r2SCAN gives Sb(Si) in monoclinic Zr3Pd4Ge2Si2 [C2/m, No. 12] (1 in 6) a ΔE_sub of 1.10 eV. PBEsol gives Ag substituting for Rh in RhP3 [Im-3] (1 in 8) a ΔE_sub of 3.88 eV. PBEsol gives Hf(Y) (site 1 of 2) in hexagonal YGaO3 [P6_3cm, No. 185] (1 in 6) a ΔE_sub of 1.16 eV. HSE06 predicts that Sn(Bi) in rhombohedral BiInMn2O6 [R3, No. 146] (1 in 4) (remark: doubtful: it includes the strain energy of another functional's geometry) has a ΔE_sub of -1.92 eV. HSE06 gives Li(Hg) in orthorhombic Cd2HgSe3 [Imm2, No. 44] (1 in 5) (remark: doubtful: it includes the strain energy of another functional's geometry) a ΔE_sub of -0.41 eV. PET-MAD-S 1.6 (machine-learned potential) gives Ga substituting for Au in AuAg2 [Fddd] (1 in 8) a ΔE_sub of 0.16 eV. r2SCAN predicts that Al(Zn) (site 1 of 2) in orthorhombic ordered Cd0.4Zn0.6O [Imm2, No. 44] (1 in 9) has a ΔE_sub of -3.60 eV. HSE06 predicts that Ni(Ir) in cubic Hf2MnIr [Fm-3m, No. 225] (1 in 8) (remark: doubtful: it includes the strain energy of another functional's geometry) has a ΔE_sub of 1.76 eV.